{"compound": "Mo6FeNi3N2", "space_group": "P21, no. 4", "method": "DFT-r2SCAN", "magnetic moment [μB/atom]": 0.22}